Computed values

compound, space group, theory, result
BeB2C2, Pmmn, r2SCAN, "electrons per atom (filled shells, B 2p) 2.2; electrons per atom (filled shells, C 2p) 3.4; band centre from the valence band top (filled shells, C 2p) -4.11 eV"
NbSe5 (niobium selenide), Cmcm, r2SCAN+rVV10, "electrons per atom (filled shells, Nb 4d) 4.1; band centre from the Fermi level (filled shells, Nb 4d) -3.79 eV; electrons per atom (filled shells, Se 4p) 4.1; band centre from the Fermi level (filled shells, Se 4p) -4.12 eV"
Y2Te5O13, P-1, r2SCAN+rVV10, "electrons per atom (filled shells, O 2p) 5.0; band centre from the valence band top (filled shells, O 2p) -2.65 eV"
FeV3O8 (iron vanadium oxide), Cm, r2SCAN+U, "electrons per atom (filled shells, Fe 3d) 5.6; band centre from the valence band top (filled shells, Fe 3d) -6.57 eV; electrons per atom (filled shells, V 3d) 2.9; band centre from the valence band top (filled shells, V 3d) -4.27 eV; electrons per atom (filled shells, O 2p) 4.9; band centre from the valence band top (filled shells, O 2p) -4.19 eV"